[rev-vdW-DF2] reaction Ti(N(CH3)2)(NH3)* → Ti(HN(CH3)2)(NH2)* on N/Ti-terminated TiN(100) (remark: this method puts whole depositions too far uphill): surface reaction energy ΔE, each adsorbate in its own cell = -0.07 eV
[ωB97X-D3(BJ)] the gas-phase oxidative addition NiCl2 + H2O → NiH(OH)Cl2: ΔS‡(298 K, 1 bar) from separated reactants on the triplet surface = -107.1 J/(mol K), ZPE correction to ΔH‡ (triplet surface, relative to separated reactants) = -8.4 kJ/mol
[LDA] B3-type GaN with Sc at 58.3% cation-site occupancy, stress-free, one quasi-random Sc28Ga20N48 cell: a = 4.659 Å
[DD-r2SCAN] CuAu-I ordered InGaAs2 (P-4m2), As on In's site, an ordered alloy, in its lowest form at each charge (remark: not checked against measurements): trace of the relaxation volume tensor for q = +2, EF at the VBM = -2.1 Å^3, defect relaxation volume in charge state +2 at EF = E_CBM = 29.8 Å^3, slope of defect formation energy vs. (001) biaxial tensile strain, charge state +2, Fermi level at VBM = -78 meV/%, change in formation energy per unit tensile strain under uniaxial stress along [100] of the tetragonal cell, charge state +2, Fermi level at the valence band maximum = -38 meV/%
[r2SCAN + Boltzmann transport with a constant mean free path] orthorhombic K2Cu5Te5 (Cmcm), r2SCAN structure, axes a < b < c (remark: this method missed its lab check; without dispersion, so weakly bound layers or chains may lie too far apart; may not be converged; so anisotropic that a polycrystal's value can lie far from the mean; numerically unsure, as it hardly conducts in one direction): effective carrier density derived from the magnitude of the averaged Hall coefficient at 295 K = 0.0391 ×10²² cm⁻³
[transition-state theory on rev-vdW-DF2//r2SCAN+rVV10] amorphous InGaZnO4 with 6.9 OH per nm², reaction O-H* + Hf(NMe2)4 → O-Hf(NMe2)3* + HNMe2 (Hf(NMe2)4 = tetrakis(dimethylamido)hafnium) at a full inhibitor layer of butanethiol (bound by BuSH + OH* → C4H9S* + H2O; 5.2 per nm²), 1.16 nm² cell, gas at 10 Pa (remark: not checked against measurements; from a constrained structure, not a true saddle; one patch of a glass that a learned potential made; the slab has a lower form; with estimated vibrations): log k (base 10, k in s⁻¹) for the surface reaction from the adsorbed state at 250 °C = -42.6
[LDA] perovskite-phase SrTiO3, (110) film clamped to the lattice of SrVO3, space group Imma, pseudocubic axes a ≤ b, single domain at 0 K and fixed strain (remark: the same calculation in r2SCAN+rVV10 missed its lab check; functionals disagree on whether it's polar; omits the quantum motion that keeps real SrTiO3 non-polar): out-of-plane dielectric constant between fields of ±1 MV/cm = 200, out-of-plane polarization change ΔP⊥ under an applied field of 1 MV/cm = 17.65 μC/cm2, out-of-plane Wst at 1 MV/cm = 6.57 J/cm³
[rev-vdW-DF2] hydroxylated α-Al2O3(0001), with 15.3 bridging OH per nm², band of the C-C stretch of CH bonded to two C (mixed with the antisymmetric deformation of CH3 bonded to C; the lower in wavenumber of 2 such; one mode per cell) at the reacting site after the step O-H* + Hf(MeCp)2Me(OMe) → O-Hf(MeCp)2(OMe)* + CH4, 1.4 nm² cell (remark: not checked against measurements; the product may have lower forms): IIR per cell (E ⊥ surface) = 0.0 km/mol
[HSE06 (relaxed in HSE06)] F_O in amorphous In-Ga-Zn-O (In:Ga:Zn = 1:2:1), at an O site originally bonded to Ga at 1.95 Å, Ga at 1.98 Å, Zn at 2.03 Å, In at 2.16 Å, Fermi level at the conduction band minimum, against ½F2 and ½O2 (remark: a learned potential made the glass; not checked against measurements; one site in one model; includes a lasting rearrangement of the glass): E_f (q = +1) = -0.77 eV
[r2SCAN] hexagonal NbSi2 (P6222), P interstitial (P(i)): relaxation volume in a 243-site supercell = 15.6 Å^3, separation between the defect atom and its nearest Si neighbour = 2.24 Å, Q_Bader(P), defect atom = -2.12 e
[r2SCAN+rVV10] Cu (111), bare, reaction HfCp(NMe2)3 → C11H22HfN3* + H* (by C-H scission; HfCp(NMe2)3 = (cyclopentadienyl)tris(dimethylamido)hafnium) at a full inhibitor layer of hexanethiol (bound by HexSH → C6H13S* + ½ H2; 6.1 per nm²), 1.48 nm² cell (remark: not checked against measurements; a surface atom is drawn up, over an unknown barrier; from a constrained structure, not a true saddle; its electronic state is in doubt): transition-state energy relative to the separated reactants = 4.65 eV, reaction barrier from the adsorbed state = 5.16 eV, ETS(inhibited) − ETS(uninhibited), each at its best site = 5.29 eV
[PBEsol] cubic Mo (Im-3m), Pt_Mo at the 1/2⟨111⟩ screw dislocation, Burgers vector 1/2⟨111⟩, line along ⟨111⟩, one defect per 8.1 Å of line: nearest-neighbor distance of Pt at the dislocation core = 2.67 Å, Löwdin charge on Pt at the dislocation core = 0.32 e, distance r from the core center, most stable site = 1.7 Å, excess Voronoi cell volume at its preferred segregation site in the solute-free core = 3.3 %
[DD-r2SCAN] Si, Te–B defect pair (TeSi–BSi), in its lowest form at each charge: relaxation volume in charge state 0 = -4.5 Å^3, rate of change of formation energy with (001) in-plane biaxial tensile strain at charge 0 = 35 meV/%, dE_f/dε for uniaxial stress ∥ [110] (ε > 0 in tension, q = 0, min. over orientations) = 10 meV/%, strain derivative of the defect formation energy for uniaxial stress along [110] (tensile strain positive), charge state 0, maximum over defect orientations = 24 meV/%
[rev-vdW-DF2] layer of atomic nitrogen adsorbed on silicon-terminated HfSi(210) (cell axes ordered b < c < a), 1.07 nm² cell (remark: not checked against measurements): E_f per adsorbate at 0.9 nm⁻² (average, referenced to N2(g)) = -1.34 eV, E_f per adsorbate at 3.7 nm⁻² (average, referenced to N2(g)) = -1.31 eV, E_f per adsorbate at 5.6 nm⁻² (average, referenced to N2(g)) = -1.27 eV, E_f per adsorbate at 7.5 nm⁻² (average, referenced to N2(g)) = -1.25 eV
[ωB97M-V//r2SCAN+rVV10] O2 adsorbed on bare monoclinic ZrO2(-111), coverage 0.75 per nm², intact (remark: not checked against measurements): adsorption energy (negative if bound) = -0.25 eV
[scalar-relativistic r2SCAN] pair of neutral B atoms in vacuum, lowest electronic state found, relative to the separate atoms (remark: not checked against measurements): pair interaction energy at an interatomic distance of 0.6 Å = 52.09 eV, pair interaction energy at an interatomic distance of 0.7 Å = 34.16 eV, pair interaction energy at an interatomic distance of 0.8 Å = 22.10 eV, pair interaction energy at an interatomic distance of 0.9 Å = 13.57 eV, pair interaction energy at an interatomic distance of 1 Å = 7.279 eV, pair interaction energy at an interatomic distance of 1.1 Å = 2.256 eV
[PBE0-D3(BJ)//ωB97X-D3(BJ)] intermediate complex in the gas-phase addition reaction of MoO2I2 with HCHO giving Mo(HCOO)(OH)I2, singlet, whose only reacting bonds are the old H-C and the new C-O (remark: not checked against measurements): enthalpy relative to the separated reactants at 298 K = -9.0 kJ/mol
[a collision-limit estimate on CCSD(T)//PBE0-D3(BJ)] gas-phase reaction BH2(OH) → BH2 + OH (remark: not checked against measurements): upper-bound log10 k(p→∞) at 200 °C, with k in s⁻¹ = -51.6, upper-bound log10 k(p→∞) at 300 °C, with k in s⁻¹ = -39.5, upper-bound log10 k(p→∞) at 400 °C, with k in s⁻¹ = -30.9
[r2SCAN] amorphous In-Ga-Zn oxide (In:Ga:Zn = 10:1:1), In atom (neighbours O at 2.01, 2.09, 2.09, 2.41 and 2.41 Å; nearest metal In at 3.14 Å; 2.48 Å from the defect) at an O vacancy (charge +2; the missing O was bonded to 2 In, 1 Ga and 1 Zn; nearest metals Zn at 1.9 Å, In at 2.3 Å, In at 2.5 Å, Ga at 2.5 Å and Ga at 3.6 Å) (remark: not checked against measurements; a learned potential made the glass; without the cell's charged background, about 0.2 eV higher per unit of positive charge; with the core hole its sign may differ): initial-state chemical shift of the In 1s binding energy from its mean in the defect-free film = 0.67 eV, change in the atom's initial-state In 1s binding energy on introducing the defect = 0.85 eV
[HSE06] quartz (SiO2) (P3221), N–Mg defect pair (NO–MgSi), charge 0, spin 1/2, about C1 symmetry, nucleus: Si with 4 O at 1.60 to 1.71 Å, 2.87 Å from the atom with the most spin: integrated spin magnetization in the atom's Voronoi volume = 0.007 electrons, l = 1 component of the spin population in the atom's PAW sphere = 0.002 electrons, atomic d spin population ρd (PAW sphere) = 0.004 electrons
[B2GP-PLYP-D3(BJ)//ωB97X-D3(BJ)] gas-phase ion-pair formation e⁻ + Si(OH)(OEt)2 → Si(OH)(OEt)⁺ + OEt⁻ + e⁻ (remark: not checked against measurements): thermochemical onset at 0 K = 9.79 eV
[r2SCAN on r2SCAN+rVV10 geometries] Ru(0001), with a quarter layer of O in hcp hollows (2×2), surface Ru atom (bonded to H and 9 Ru, and to Si of the adsorbate; 1.1 Å below the adsorbate-free surface's top heavy atom) beside reacted SiH2(NMe2)2 (split into C4H12N2Si (on O and Ru) and 2 × H (on Ru)), coverage 0.99 per nm² (remark: other products may be lower): ground-state Bader charge of Ru = -0.19 e, Q_Bader of Ru (final state, incl. core-hole charge) = -0.47 e
[r2SCAN] TiSi2 (Fddd), C54 structure, axes b < a < c, in biaxial tension in (010), equal strains in the plane, free along its normal: stiffness of the softest long-wavelength acoustic mode at 6% biaxial strain = 64.0 GPa, stiffness of the softest long-wavelength acoustic mode at 8% biaxial strain = 55.1 GPa
[transition-state theory on optB88-vdW//r2SCAN+rVV10] native copper oxide modeled as Cu2O(100) with 5.6 bridging OH nm⁻², reaction butanal → C4H7O* + H* (as an enolate), 1.43 nm² cell, gas at 10 Pa (remark: r2SCAN+rVV10 missed its lab check on sticking probabilities; a by-product's leaving isn't counted; a lower path may exist; the product can fall back, so it assumes a further step that takes 1 s; with estimated vibrations): log10(net TOF / s⁻¹) at 150 °C, without competing reactions = -11.5, log10(net TOF / s⁻¹) at 250 °C, without competing reactions = -11.8, log10(net TOF / s⁻¹) at 350 °C, without competing reactions = -12.2, log10(net TOF / s⁻¹) at 450 °C, without competing reactions = -12.5
[HSE06] HfO2 (Pca21), Si on Hf's site, in its lowest form at each charge (remark: not checked against measurements): trace of the relaxation volume tensor for q = +1, EF at the VBM = -1.9 Å^3, defect relaxation volume in charge state +1 at EF = E_CBM = -0.5 Å^3
[ωB97M-V//ωB97X-D3(BJ)] gas-phase dissociative electron attachment e⁻ + ReO2(OMe) → ReO(OMe) + O⁻ (remark: not checked against measurements): thermochemical onset at 0 K = 5.28 eV
[HSE06 on r2SCAN geometries] amorphous InGaZnO_x (In/Ga/Zn molar ratio 2/1/1), O atom (bonded to 1 In, 1 Ga and 1 Zn; 3.11 Å from the defect) at an O vacancy holding one H (charge +1; as H on metal; the missing O was bonded to 3 In and 1 Zn; nearest metals In at 1.9 Å, In at 2.2 Å, In at 2.3 Å, Ga at 3.5 Å and Zn at 3.5 Å) (remark: such values missed their lab check; a learned potential made the glass; includes a lasting rearrangement of the glass): ¹⁷O quadrupolar coupling constant C_Q = 5.35 MHz
[PBE0-D3(BJ)//ωB97X-D3(BJ)] gaseous Ru(OMe), name: methoxoruthenium (remark: not checked against measurements): vertical ionization energy = 7.38 eV, IE_ad = 7.23 eV
[HSE06 on r2SCAN geometries] InGaZnO4:Ti (R3m, 11.1% substitution on the Zn site, [Ti] = 1.4×10²¹ cm⁻³), crystal with Ga and Zn in separate layers, periodic array of neutral dopants, at the undoped r2SCAN lattice, no spin-orbit coupling (remark: this method missed its lab check; the Fermi level is uncertain): Fermi level with the valence band maximum set to zero = 4.350 eV, blue shift of the absorption edge = 1.366 eV
[DD-RSH-CAM] InSb, Al interstitial (Al(i)) (remark: a lower state may be missing; this method missed its lab check): most positive stable charge = 1 e, minimum stable charge q_min = 0.00 e
[ωB97X-D3(BJ)] gas-phase reaction Si(CH3)3(N(CH3)2) + cyclo[OSiH2OSiH2OSiH2OSiH2] → Si(CH3)3(OSiH2OSiH2OSiH2OSiH2N(CH3)2), second reactant: a molecular model of a siloxane ring of four Si; surface modeled: silica: entropy change of the reaction at 298 K and 1 bar = -178.5 J/(mol K), ΔZPE_rxn = 4.7 kJ/mol
[optB88-vdW//rev-vdW-DF2] reaction CH2NC(CH3)NCH2(a) → CH2NC(CH3)NCH(a) + H(a) on δ-Ni2Si(100), Ni termination, b < a < c axis convention (remark: not checked against measurements): surface reaction energy ΔE, each adsorbate in its own cell = 0.62 eV